First-principles data

According to HSE06, the As_Te defect (site 4 of 4) in trigonal Cd5HgS2Te4 (P3m1) (1 out of 12) (remark: doubtful: it includes the strain energy of another functional's geometry) has a substitution energy of 1.47 eV.
According to rev-vdW-DF2, the Zn_Ga defect in orthorhombic Sr5Ga2Bi (Fmmm) (1 out of 8) (remark: doubtful: it includes the strain energy of another functional's geometry) has a substitution energy of 0.54 eV.
According to LDA, the Co_Ru defect in tetragonal NbRuNiAl (I-4m2) (1 out of 8) (remark: doubtful: it includes the strain energy of another functional's geometry) has a substitution energy of 0.24 eV.
At the r²SCAN+SOC level, the Ti_Ta defect in monoclinic Ta2Nb3Ru5 (P2/m) (1 out of 6) (remark: doubtful: it includes the strain energy of another functional's geometry) shows a substitution energy of -0.55 eV.